Simulation summary

crystal	system	theory	Hirshfeld charge on the Si atom [e]	Hirshfeld charge on the propyl ligand [e]	Hirshfeld charge on each methoxo ligand [e]	Hirshfeld spin population on the Si atom	Hirshfeld spin population on the propyl ligand	Hirshfeld spin population on each methoxo ligand
gaseous Si(nPr)(OMe)3⁺	doublet, cation of: trimethoxy(propyl)silane	ωB97X-D3(BJ)	0.63	0.39	-0.01	0.14	0.67	0.05